Simulation summary

- CsK2Mn3(P2O7)2Cl in P2/c: r2SCAN+U rigidity modulus 27.6 GPa, modulus of elasticity 68.5 GPa, Poisson ratio 0.24, theoretical density 3.29 g/cc, incompressibility K 42.9 GPa, Ranganathan–Ostoja-Starzewski anisotropy index 0.32
- rhombohedral MoVF₆ in R-3, no. 148: r2SCAN+U shifted to the HSE06 gap energy at which direct absorption first reaches 1 per micrometre 2.76 eV, calculated offset of the absorption onset above the band gap 0.09 eV, energy at which direct absorption first reaches 10 per micrometre 2.82 eV, direct absorption coefficient at 589 nm 0.00 per μm, η_max of an ideal 0.5 μm thick solar cell (direct transitions only) 5.2 %